Simulation summary

crystal  symmetry  theory  remark  electron band mass [m₀]
AgZn2AlS3O  Cm  r2SCAN+D4  -  0.23
Ca2SrO3  P-3m1  PBEsol  -  0.53
CaSeO4  I41/amd  r2SCAN  -  0.54
K2CdSnS3Se  Cm  PBEsol  -  0.25
Cs2AgCl7  I4/mmm  r2SCAN  -  0.56
InGaBP3  Cm  r2SCAN+rVV10  doubtful  0.36
NaAlSbH  P63mc  MN15-L  -  0.32
Ti2CN4  P-3m1  HLE17  -  1.18
Na2ZnSnSe2S2  C2  AM05+U  -  0.23
Pb4CdSnSe6  P-3m1  N12  doubtful: the gap is so narrow that the bands may be inverted  0.12
Pb6S5Se  P-3m1  HSE06  doubtful  0.16
TaRuP  F-43m  PBEsol  -  0.29
BeCdGe2As4  I-4  rMGGAC  -  0.24
Ba2La4S5O3  Cm  PBEsol  -  0.62
InGaAl2Sb4  P-4m2  vdW-DF3-opt2  -  0.03
MgHg2WN4  I-42m  PBEsol  doubtful: the gap is so narrow that the bands may be inverted  0.36